At the r2SCAN level, intermetallic V₂RhIr (No. 123) shows an iridium electric field gradient (Vzz) of 10.5 ×10²¹ V/m², a ηQ(Ir) of 0.26, an Ir NQCC (absolute value) of 207 MHz and a highest Ir NQR frequency of 105 MHz.
At the r2SCAN level, the Mössbauer signal from 193Ir nuclei in intermetallic La₃Ir₂Ga₄ (No. 12) shows a quadrupole splitting ΔEQ of Ir of 6.24 mm/s, an iridium electric field gradient (Vzz) of 38.2 ×10²¹ V/m² and a ηQ(Ir) of 0.60.
At the HSE06 level, Ga vacancy in LiGaSi2O6 (C2/c) (remark: The perfect crystal gains by a distortion that a defect or a carrier set off in another calculation, so it is probably unstable at 0 K, and these numbers are for the undistorted form) shows a (+/0) charge transition level above the VBM of 1.64 eV.
According to r²SCAN with HSE06 band edges, a Hf_Bi center in CaBi₂HfO₆ (calcium bismuth hafnium oxide) (No. 146) (under growth conditions most conducive to the defect, on the 3a site at (0, 0, 0.22)) (remark: further charges may be stable) has an E_form (EF at midgap) of 0.57 eV.
According to HSE06+SOC, n-type conduction in LiBaGe₂ (lithium barium germanide) (No. 62) has a thermopower at 600 K for a doping level of 1e+18 cm⁻³ of 2 μV K⁻¹ and a thermopower at 600 K for a doping level of 1e+19 cm⁻³ of 2 μV K⁻¹.
At the r2SCAN level, intermetallic MgHf₂Al₃ (No. 194) shows a hafnium electric field gradient (Vzz) of -4.35 ×10²¹ V/m² and a ηQ(Hf) of 0.00.
At the r²SCAN with HSE06 band edges level, interstitial O in Rb2Bi2(SeO3)3F2 (Cm) (remark: further charges may be stable) shows a (0/2−) charge transition level above the VBM of 1.47 eV and a (0/2−) charge transition level below the CBM of 3.06 eV.
At the r²SCAN+rVV10 level, P21/m V2O5(001) on P63mc InN(0001)A shows an interface dipole Δ of 2.38 eV.
According to r²SCAN+rVV10 with HSE06 band edges, F-43m CdSe(110) on F-43m CdS(110) (remark: this method missed its lab check) has a conduction-band edge of CdSe above that of CdS of -0.16 eV.
At the r2SCAN level, Al₂FeSe₃S (No. 1) shows a single-axis rms displacement u_rms (Fe, 0 K) of 0.050 Å, a single-axis rms displacement u_rms (Al, 0 K) of 0.053 Å, a single-axis rms displacement u_rms (Se, 0 K) of 0.045 Å and a single-axis rms displacement u_rms (S, 0 K) of 0.054 Å.
According to r2SCAN, alpha-europium(II) metaborate (at a temperature of 300 K) has a 4ph percentage of the scattering rate of heat-carrying modes of 12 and an off-diagonal contribution to lattice thermal conductivity in percent of 4.
According to r²SCAN+SOC, intermetallic NbCoRuZn (No. 216) has a local orbital moment on Co for spin quantisation along the c axis of 0.041 Bohr magnetons, a m_orb(Co) for M ∥ a of 0.039 Bohr magnetons and a m_orb(Ru) for M ∥ a of 0.008 Bohr magnetons.
At the r²SCAN+rVV10 level, BaOs₂O₈ (barium osmium oxide) (No. 12) shows an Os NQCC (absolute value) of 225 MHz and a highest Os NQR frequency of 124 MHz.
At the r2SCAN level, an Yb₃Si₅ contact to AlAs (001) shows an interfacial energy per unit area (γ_int) of -0.14 J/m^2.
At the r²SCAN+rVV10 with HSE06 band edges level, tetragonal Bi₂O₂Te (101) grown on InSe (0001) [P6̄m2] (remark: this method missed its lab check) shows a conduction-band edge of Bi₂O₂Te above that of InSe of 0.03 eV.
According to r2SCAN, the 193Ir Mössbauer spectrum of Ir2In9 (P21/c) has a quadrupole splitting ΔEQ of Ir of 0.73 mm/s, an iridium electric field gradient (Vzz) of 4.52 ×10²¹ V/m² and a ηQ(Ir) of 0.56.
At the r²SCAN with HSE06 band edges level, Gd on Ga's site in GaAlP2 (P-4m2) (in the growth that favours it most) shows a defect formation energy at the valence band maximum (q = 0) of 2.30 eV.
According to r²SCAN+rVV10, Pbcm CaNb2O4(010) on P3121 GeO2(10-10) has an ideal work of separation of 1.59 J/m^2, a smallest cross-interface atomic separation of 1.84 Å and an interface dipole Δ of -2.57 eV.
At the r²SCAN+rVV10 with HSE06 band edges level, Cmce Ba2PdF6(100) on Fm-3m PbS(100) (remark: this method missed its lab check) shows a conduction-band edge of Ba₂PdF₆ above that of PbS of 0.71 eV.
At the r2SCAN level, YAu2Zn4 (Cmmm) shows a gold electric field gradient (Vzz) of -16.3 ×10²¹ V/m², a ηQ(Au) of 0.14, an Au NQCC (absolute value) of 216 MHz and a highest Au NQR frequency of 108 MHz.
At the HSE06 level, Pd on Ti's site in amorphous TiO2 (remark: this method failed its lab check; a learned potential made the glass) shows a σ of ε(-1/-2) − E_VBM over sites of 0.51 eV, a σ of ε(-2/-3) − E_VBM over sites of 0.20 eV and a σ of ε(-3/-4) − E_VBM over sites of 0.35 eV.
According to r2SCAN, Sr₄IrGe (strontium iridium germanide) (No. 15) has a bulk resistivity times mean free path along the axis where the product is largest of 181 ×10⁻¹⁶ Ω m².
At the r2SCAN level, intermetallic Y₃Ir₂PtSn₃ (No. 189) shows an iridium electric field gradient (Vzz) of 42.9 ×10²¹ V/m², a ηQ(Ir) of 0.00, an Ir NQCC (absolute value) of 847 MHz and a highest Ir NQR frequency of 424 MHz.
According to r2SCAN, intermetallic Mg₆PtAu₁₂ (No. 148) has a platinum electric field gradient (Vzz) of -15.9 ×10²¹ V/m² and a ηQ(Pt) of 0.00.